Calculated properties

Compound & Symmetry & System & Theory & Remark & Result \\
\hline
SnCaK2O4 & No. 10 & neutral potassium antisite on the calcium site, 32-atom cell & LDA & - & calculated largest gap near EF 1.802 eV; calculated energy gap between occupied and unoccupied states 0.000 eV \\
Cu3Pt (100) surface & No. 139 & 7.4 Å film & MEAM (force field) & - & surface energy σ 1.67 J m⁻² \\
InLiS2 (100) surface & No. 33 & 3.4 Å film & optB88-vdW & - & electron affinity (EA) 3.93 eV \\
AgW (110) surface & No. 67 & 10.3 Å film & WC & - & DOS near EF (about ±0.2 eV) 0.590 states/eV per atom \\
1T-PtSe2 & - & tantalum-for-platinum substitution, 1 in 18 & HSE06 & - & DOS near EF (about ±0.4 eV) 0.204 states/eV per atom \\
AlV5 & No. 12 & niobium-for-vanadium substitution (site 1 of 3), 1 in 20 & vdW-DF3-opt1 & - & DOS near EF (about ±0.4 eV) 1.108 states/eV per atom \\
SnCd4Se5 (100) surface & No. 139 & 6.0 Å film & r²SCAN & - & mean NN distance 2.747 Å; height difference between the highest and lowest nuclei in the film 4.143 Å; smallest interatomic separation 2.683 Å \\
Cd6Se5Te & No. 25 & neutral tellurium antisite on the selenium site (site 2 of 3), 24-atom cell & DSH & - & calculated largest gap near EF 1.646 eV; calculated energy gap between occupied and unoccupied states 1.646 eV \\
FeMn2 & No. 15 & - & vdW-DF3-opt1 & - & DOS near EF (about ±0.2 eV) 1.076 states/eV per atom \\
Al3NP2 & No. 115 & neutral phosphorus antisite on the aluminum site (site 2 of 3), 48-atom cell, from the pure elements & r²SCAN+D4 & doubtful: it includes the strain energy of another functional's geometry & formation energy 2.98 eV \\
TiZr5C6 (100) surface & No. 12 & 13.8 Å film & r²SCAN+SOC & - & work function φ 3.93 eV \\
TaCa5N4F2 & No. 38 & neutral vacant calcium site (5-fold site), 36-atom cell & MS-PBEl & doubtful: a missing or small moment may come from starting with too little spin, or none & DOS near EF (about ±0.4 eV) 0.077 states/eV per atom \\